DFT results

compound & case & theory & remark & energy change on moving the solute from a substitutional site in bulk Al to the most stable segregation site [eV] \\
\hline
Pb at the fcc Al Σ5 (210)[001] symmetric tilt GB & one solute atom per 0.89 nm² & r2SCAN & this method missed its lab check & -1.27 \\